Calculations on the Ca–F complex (Ca_Ga–F_O) in β-Ga2O3 (charge 0, on the O site with 3 Ga at 1.84 to 1.94 Å and the Ga site with 6 O at 1.94 to 2.07 Å, atom: Ca with 5 O at 2.15 to 2.31 Å and 1 F at 2.25 Å, part of the defect) with HSE06 ΔSCF on r2SCAN geometries (remark: such values missed their lab check, which had only other elements) yield a core-level Ca 2p binding-energy shift (relative to Ca on Ga's site at charge -1) of 0.88 eV.